DFT results

compound; system; functional; remark; result
formation of [Cu(C₃H₆NO₃)(H₂O)₂] and 2 H₂O from [Cu(H₂O)₄]⁺ and C₃H₆NO₃⁻ in aqueous solution; ligand, in any protonation state: L-serinate; LC-ωPBE-D3(BJ)/SMD//B3LYP-D4 with no outer waters; "the same calculation in ωB97M-V/SMD missed its lab check; the method's mean absolute error on like measurements is 8.8 log units; a structure keeps a stray imaginary mode"; log stability constant (log₁₀ K) at 25 °C 10.9
[Y(H₂O)₈]³⁺(aq) + H₃SiO₄⁻(aq) ⇌ [Y(H₃SiO₄)(H₂O)₇]²⁺(aq) + H₂O; ligand, in any protonation state: silicate; r2SCAN-D4/SMD//B3LYP-D4 with no outer waters; "the same calculation in ωB97M-V/SMD missed its lab check; the method's mean absolute error on like measurements is 8.8 log units"; log stability constant (log₁₀ K) at 25 °C 12.7
[Ga(H₂O)₆]³⁺(aq) + C₂H₃N₄⁻(aq) ⇌ [Ga(C₂H₄N₄)(OH)(H₂O)₄]²⁺(aq) + H₂O; ligand, in any protonation state: 3-amino-1,2,4-triazole; LC-ωPBE-D3(BJ)/SMD//B3LYP-D4 with no outer waters; "the same calculation in ωB97M-V/SMD missed its lab check; the method's mean absolute error on like measurements is 8.8 log units"; log stability constant (log₁₀ K) at 25 °C 26.4
binding of C₆H₅O₇³⁻ to [Fe(H₂O)₆]²⁺ in water to give [Fe(C₆H₅O₇)(H₂O)₃]⁻ and 3 H₂O; ligand, in any protonation state: citrate; LC-ωPBE-D3(BJ)/SMD//B3LYP-D4 with no outer waters; "the same calculation in ωB97M-V/SMD missed its lab check; the method's mean absolute error on like measurements is 8.8 log units"; log stability constant (log₁₀ K) at 25 °C 21.0
[Ga(H₂O)₆]³⁺(aq) + C₂H₃O₂⁻(aq) ⇌ [Ga(C₂H₃O₂)(H₂O)₅]²⁺(aq) + H₂O; ligand, in any protonation state: acetate; ωB97M-V/SMD//B3LYP-D4 with 12 explicit outer waters plus a DLPNO-CCSD(T) correction found without them; "the same calculation in ωB97M-V/SMD missed its lab check; the method's mean absolute error on like measurements is 2.3 log units; a structure keeps a stray imaginary mode"; log stability constant (log₁₀ K) at 25 °C 5.3
[Al(H₂O)₆]³⁺(aq) + H₃SiO₄⁻(aq) ⇌ [Al(H₃SiO₄)(H₂O)₅]²⁺(aq) + H₂O; ligand, in any protonation state: silicate; ωB97M-V/SMD//B3LYP-D4 with 12 explicit outer waters; "this method missed its lab check; the method's mean absolute error on like measurements is 1.8 log units"; "log stability constant (log₁₀ K) at 25 °C 5.1; standard reaction free energy ΔG° at 25 °C -29.3 kJ/mol"
the aqueous equilibrium [In(H2O)6]³⁺ + HO2⁻ ⇌ [In(HO2)(H2O)5]²⁺ + H2O; ligand, in any protonation state: peroxide; LC-ωPBE-D3(BJ)/SMD//B3LYP-D4 with no outer waters; "the same calculation in ωB97M-V/SMD missed its lab check; the method's mean absolute error on like measurements is 8.8 log units"; log stability constant (log₁₀ K) at 25 °C 17.0
[Zn(NH₃)₃(H₂O)₃]²⁺ + NH₃ = [Zn(NH₃)₄]²⁺ + 3 H₂O (aqueous); -; ωB97M-V/SMD//B3LYP-D4 with no outer waters; "this method missed its lab check; the method's mean absolute error on like measurements is 8.1 log units"; "log stability constant (log₁₀ K) at 25 °C 8.2; standard reaction free energy ΔG° at 25 °C -47.0 kJ/mol"
the aqueous equilibrium [Hg(NH3)(H2O)5]²⁺ + NH3 ⇌ [Hg(NH3)2(H2O)3]²⁺ + 2 H2O; -; ωB97M-V/SMD//B3LYP-D4 with no outer waters; "this method missed its lab check; the method's mean absolute error on like measurements is 8.1 log units"; "log stability constant (log₁₀ K) at 25 °C 12.1; standard reaction free energy ΔG° at 25 °C -68.9 kJ/mol"
complexation equilibrium [Pt(H₂O)₄]²⁺ + C₂H₂N₃⁻ ⇌ [Pt(C₂H₃N₃)(OH)(H₂O)₂]⁺ + H₂O in water; ligand, in any protonation state: 1,2,4-triazole; r2SCAN-D4/SMD//B3LYP-D4 with no outer waters; "the same calculation in ωB97M-V/SMD missed its lab check; the method's mean absolute error on like measurements is 8.8 log units"; log stability constant (log₁₀ K) at 25 °C 30.4
the aqueous equilibrium [Cd(H2O)7]²⁺ + C3H4N2 ⇌ [Cd(C3H4N2)(H2O)5]²⁺ + 2 H2O; ligand, in any protonation state: imidazole; r2SCAN-D4/SMD//B3LYP-D4 with 12 explicit outer waters; "the same calculation in ωB97M-V/SMD missed its lab check; the method's mean absolute error on like measurements is 1.9 log units"; log stability constant (log₁₀ K) at 25 °C 4.8
the aqueous equilibrium [Ce(H2O)8]³⁺ + F⁻ ⇌ [CeF(H2O)7]²⁺ + H2O; -; ωB97M-V/SMD//B3LYP-D4 with no outer waters; "this method missed its lab check; the method's mean absolute error on like measurements is 8.1 log units"; "log stability constant (log₁₀ K) at 25 °C 18.2; standard reaction free energy ΔG° at 25 °C -103.7 kJ/mol"
NH₃ binding to [In(NH₃)₂(H₂O)₄]³⁺ in water (giving [In(NH₃)₃(H₂O)₃]³⁺ + H₂O); -; ωB97M-V/SMD//B3LYP-D4 with no outer waters; "this method missed its lab check; the method's mean absolute error on like measurements is 8.1 log units"; "log stability constant (log₁₀ K) at 25 °C 7.0; standard reaction free energy ΔG° at 25 °C -39.9 kJ/mol"
aqueous complexation reaction Zn(CH₂N₅)(H₂O)₅⁺ + CH₂N₅⁻ = Zn(CH₂N₅)₂(H₂O)₄⁰ + H₂O; ligand, in any protonation state: 5-aminotetrazolate; ωB97M-V/SMD//B3LYP-D4 with 12 explicit outer waters; "this method missed its lab check; the method's mean absolute error on like measurements is 1.8 log units"; "log stability constant (log₁₀ K) at 25 °C 3.0; standard reaction free energy ΔG° at 25 °C -16.9 kJ/mol"
complexation equilibrium [Mg(H₂O)₆]²⁺ + NO₃⁻ ⇌ [Mg(NO₃)(H₂O)₅]⁺ + H₂O in water; ligand, in any protonation state: nitrate; r2SCAN-D4/SMD//B3LYP-D4 with no outer waters; "the same calculation in ωB97M-V/SMD missed its lab check; the method's mean absolute error on like measurements is 8.8 log units"; log stability constant (log₁₀ K) at 25 °C 0.9
the aqueous equilibrium [Sr(H2O)9]²⁺ + C6H5O7³⁻ ⇌ [Sr(C6H5O7)(H2O)5]⁻ + 4 H2O; ligand, in any protonation state: citrate; ωB97M-V/C-PCM//B3LYP-D4 with no outer waters; the same calculation in ωB97M-V/SMD missed its lab check; log stability constant (log₁₀ K) at 25 °C 17.1
complex formation equilibrium [Ru(H₂O)₆]³⁺ + C₃H₅NO₂S²⁻ ⇄ [Ru(C₃H₅NO₂S)(H₂O)₃]⁺ + 3 H₂O in aqueous medium; ligand, in any protonation state: L-cysteinate; PBE0-D3(BJ)/SMD//B3LYP-D4 with 12 explicit outer waters; "the same calculation in ωB97M-V/SMD missed its lab check; the method's mean absolute error on like measurements is 2.2 log units"; log stability constant (log₁₀ K) at 25 °C 32.3
the aqueous equilibrium [Zn(H2O)6]²⁺ + N2H4 ⇌ [Zn(N2H4)(H2O)5]²⁺ + H2O; ligand, in any protonation state: hydrazine; ωB97M-V/SMD//B3LYP-D4 with no outer waters; "this method missed its lab check; the method's mean absolute error on like measurements is 8.1 log units"; "log stability constant (log₁₀ K) at 25 °C 3.5; standard reaction free energy ΔG° at 25 °C -19.9 kJ/mol"
the aqueous equilibrium [Ru(H2O)6]³⁺ + C2H4NO2⁻ ⇌ [Ru(C2H4NO2)(H2O)4]²⁺ + 2 H2O; ligand, in any protonation state: glycinate; ωB97M-V/C-PCM//B3LYP-D4 with no outer waters; the same calculation in ωB97M-V/SMD missed its lab check; log stability constant (log₁₀ K) at 25 °C 39.0
aqueous equilibrium [FeCl4]⁻ + Cl⁻ + H2O ⇌ [FeCl5(H2O)]²⁻; -; ωB97M-V/C-PCM//B3LYP-D4 with no outer waters; the same calculation in ωB97M-V/SMD missed its lab check; log stability constant (log₁₀ K) at 25 °C -3.5
[Cu(C₂H₃N₃)(H₂O)₅]²⁺ + C₂H₃N₃ = [Cu(C₂H₃N₃)₂(H₂O)₃]²⁺ + 2 H₂O (aqueous); ligand, in any protonation state: 1,2,4-triazole; r2SCAN-D4/SMD//B3LYP-D4 with 12 explicit outer waters; "the same calculation in ωB97M-V/SMD missed its lab check; the method's mean absolute error on like measurements is 1.9 log units"; log stability constant (log₁₀ K) at 25 °C 4.9
displacement of 2 H₂O from [Cd(H₂O)₇]²⁺(aq) by C₃H₃N₂⁻(aq) to form [Cd(C₃H₄N₂)(OH)(H₂O)₄]⁺(aq); ligand, in any protonation state: imidazole; PBE0-D3(BJ)/SMD//B3LYP-D4 with no outer waters; "the same calculation in ωB97M-V/SMD missed its lab check; the method's mean absolute error on like measurements is 8.8 log units"; log stability constant (log₁₀ K) at 25 °C 13.5
[Ni(C₂H₇NO)(H₂O)₄]²⁺ + C₂H₇NO = [Ni(C₂H₇NO)₂(H₂O)₂]²⁺ + 2 H₂O (aqueous); ligand, in any protonation state: ethanolamine; PBE0-D3(BJ)/SMD//B3LYP-D4 with 12 explicit outer waters; "the same calculation in ωB97M-V/SMD missed its lab check; the method's mean absolute error on like measurements is 2.2 log units"; log stability constant (log₁₀ K) at 25 °C 3.6
aqueous complexation reaction [SnF(H₂O)₅]³⁺ + F⁻ = [SnF₂(H₂O)₄]²⁺ + H₂O; -; LC-ωPBE-D3(BJ)/SMD//B3LYP-D4 with no outer waters; "the same calculation in ωB97M-V/SMD missed its lab check; the method's mean absolute error on like measurements is 8.8 log units"; log stability constant (log₁₀ K) at 25 °C 28.1
the aqueous equilibrium [Ru(H2O)6]³⁺ + C6H6NO6³⁻ ⇌ [Ru(C6H6NO6)(H2O)2] + 4 H2O; ligand, in any protonation state: nitrilotriacetate; PBE0-D3(BJ)/SMD//B3LYP-D4 with no outer waters; "the same calculation in ωB97M-V/SMD missed its lab check; the method's mean absolute error on like measurements is 8.8 log units"; log stability constant (log₁₀ K) at 25 °C 58.0
the aqueous equilibrium [GaF5(H2O)]²⁻ + F⁻ ⇌ [GaF6]³⁻ + H2O; -; ωB97M-V/SMD//B3LYP-D4 with 12 explicit outer waters; "this method missed its lab check; the method's mean absolute error on like measurements is 1.8 log units"; "log stability constant (log₁₀ K) at 25 °C 0.2; standard reaction free energy ΔG° at 25 °C -1.2 kJ/mol"
complexation equilibrium [Co(H₂O)₆]²⁺ + CH₃S⁻ ⇌ [Co(CH₃S)(H₂O)₅]⁺ + H₂O in water; ligand, in any protonation state: methanethiolate; r2SCAN-D4/SMD//B3LYP-D4 with 12 explicit outer waters; "the same calculation in ωB97M-V/SMD missed its lab check; the method's mean absolute error on like measurements is 1.9 log units; a structure keeps a stray imaginary mode"; log stability constant (log₁₀ K) at 25 °C 7.6
[Co(H₂O)₆]³⁺(aq) + C₆H₄N₃⁻(aq) ⇌ [Co(C₆H₄N₃)(H₂O)₅]²⁺(aq) + H₂O; ligand, in any protonation state: benzotriazole; LC-ωPBE-D3(BJ)/SMD//B3LYP-D4 with no outer waters; "the same calculation in ωB97M-V/SMD missed its lab check; the method's mean absolute error on like measurements is 8.8 log units; a ligand is largely a radical, so the oxidation state is only formal"; log stability constant (log₁₀ K) at 25 °C 25.1
ligand exchange reaction [VOF(H₂O)₄]⁺ + F⁻ → [VOF₂(H₂O)₃] + H₂O in water; -; ωB97M-V/SMD//B3LYP-D4 with no outer waters; "this method missed its lab check; the method's mean absolute error on like measurements is 8.1 log units"; "log stability constant (log₁₀ K) at 25 °C 18.8; standard reaction free energy ΔG° at 25 °C -107.3 kJ/mol"
complexation equilibrium [Zn(H₂O)₆]²⁺ + C₂H₃N₄⁻ ⇌ [Zn(C₂H₃N₄)(H₂O)₅]⁺ + H₂O in water; ligand, in any protonation state: 3-amino-1,2,4-triazole; LC-ωPBE-D3(BJ)/SMD//B3LYP-D4 with no outer waters; "the same calculation in ωB97M-V/SMD missed its lab check; the method's mean absolute error on like measurements is 8.8 log units"; log stability constant (log₁₀ K) at 25 °C 9.9
the aqueous equilibrium [Bi(H2O)8]³⁺ + HPO4²⁻ ⇌ [Bi(H2PO4)(OH)(H2O)4]⁺ + 3 H2O; ligand, in any protonation state: phosphate; PBE0-D3(BJ)/SMD//B3LYP-D4 with 12 explicit outer waters; "the same calculation in ωB97M-V/SMD missed its lab check; the method's mean absolute error on like measurements is 2.2 log units"; log stability constant (log₁₀ K) at 25 °C 6.4
displacement of 2 H₂O from [Sr(H₂O)₉]²⁺(aq) by H₂PO₄⁻(aq) to form [Sr(H₂PO₄)(H₂O)₇]⁺(aq); ligand, in any protonation state: phosphate; ωB97M-V/SMD//B3LYP-D4 with 12 explicit outer waters; "this method missed its lab check; the method's mean absolute error on like measurements is 1.8 log units"; "log stability constant (log₁₀ K) at 25 °C -0.9; standard reaction free energy ΔG° at 25 °C 5.3 kJ/mol"